ScMoO2 (R-3m), (11-20) surface, 6.0 Å film by r2SCAN+rVV10 → density of states within about 0.2 eV of the Fermi level 0.229 states/eV per atom
Sc2ZrIn (I4/mmm) by GGA-PBEsol → lowest optical phonon at the zone centre (negative if imaginary) 131.2 cm⁻¹
Sc4TiIr5 (P4/mmm), (110) surface, 8.7 Å film by r2SCAN+D3(BJ) → calculated band gap 0.0 eV
CdBi<sub>2</sub>PbO<sub>6</sub> (cadmium bismuth lead oxide) (R3), F-for-O substitution (F<sub>O</sub>) (site 1 of 2), 1 out of 24 by HSE06 → mean distance from the doped site to its 4 nearest neighbours 2.523 Å
Bi<sub>2</sub>SSb<sub>4</sub>Te<sub>8</sub> (Cm), two-dimensional crystal, 1 ML by SCAN+rVV10 → electron affinity 4.5 eV
CGe<sub>2</sub>SiSn (Cm) by PET-OMAD-S (machine-learned potential) → formation energy 0.4 eV per atom
Ti<sub>2</sub>TaBi intermetallic (P4/mmm), (110) surface, 12.3 Å thick film by PET-OMAD-S (machine-learned potential) → surface energy 1.3 J/m²
Ba2Mg3Al (R-3m), neutral Mg vacancy, 24-atom cell, from the pure elements by GGA-PBEsol → formation energy 0.9 eV
W<sub>3</sub>MoRu<sub>12</sub> intermetallic (Pmm2), neutral vacancy on the Ru sublattice (V<sub>Ru</sub>) (site 2 of 8), calculated in a cell of 32 atoms by r²SCAN → density of states within about 0.4 eV of the Fermi level 0.948 states/eV per atom
SrCaAg (C2/m), (110) surface, 8.1 Å film by LDA → work function 1.6 eV
ScPdAg intermetallic (Cmcm), (001) surface, 10.7 Å thick film by vdW-DF-cx → surface energy 1.7 J/m²
InAl3PAs3 (P3m1), (11-20) surface, 8.1 Å film by N12 (remark: doubtful: it includes the strain energy of another functional's geometry) → surface energy 0.5 J/m²
GaAlGe (gallium aluminum germanide), (110)-oriented film, approximately 11 Å thick, indexed in the ordered unit cell, with Cd on the outermost Al sites by r²SCAN → work function 4.2 eV
2H-Se<sub>2</sub>Ta (P6<sub>3</sub>/mmc), Gd-for-Ta substitution (Gd<sub>Ta</sub>), 1 out of 8 by r2SCAN+D3(BJ) → density of states within about 0.4 eV of the Fermi level 0.435 states/eV per atom, spin polarisation near the Fermi level 3.42 %, net spin moment of the cell 7.008 μB, largest spin moment on one atom 6.782 μB
Co3IrAl4 (Im-3m) by PET-OMat-S (machine-learned potential) → volume 12 Å³ per atom
V<sub>2</sub>Ru<sub>2</sub>Ga intermetallic (Cmcm), (110) surface, 8.9 Å thick film by MACE-MPA-0 (machine-learned potential) → surface energy 2.5 J/m²
Cu3Au-type Ni<sub>3</sub>Pt, Fe-for-Pt substitution (Fe<sub>Pt</sub>), 1 out of 8 by GGA-PBEsol → density of states within about 0.4 eV of the Fermi level 1.439 states/eV per atom, spin polarisation near the Fermi level -49.70 %, net spin moment of the cell 21.25 μB, largest spin moment on one atom 2.896 μB
CHfN<sub>2</sub>Zr<sub>2</sub> (I4/mmm) by r²SCAN → lattice constant a 3.251 Å, lattice constant c 13.88 Å
Sc<sub>2</sub>ZrAl<sub>5</sub> intermetallic (I4/mmm) by SevenNet-0 (machine-learned potential) → formation energy -0.5 eV per atom
Ti3ZnC2 (P63/mmc) by SOGGA → density of states within about 0.4 eV of the Fermi level 0.522 states/eV per atom
W<sub>2</sub>Mo intermetallic (Cmcm) by r²SCAN → volume 16 Å³ per atom
CoNi<sub>2</sub>Zn intermetallic (R-3m), (10-10) surface, 5.1 Å thick film by r²SCAN → mean distance to the nearest neighbour 2.407 Å, distance between the film's outermost nuclei 4.529 Å, shortest distance between two atoms 2.354 Å
HfZrTi<sub>2</sub>N<sub>4</sub> (hafnium zirconium titanium nitride) (R-3m), O-for-N substitution (O<sub>N</sub>) (next to 3 Hf and 3 Ti), x_O = 25% by r2SCAN+SOC → density of states within about 0.4 eV of the Fermi level 0.400 states/eV per atom
Zr<sub>6</sub>MnIn<sub>2</sub> intermetallic (P-62m) by PET-OMat-S (machine-learned potential) → bulk modulus 92 GPa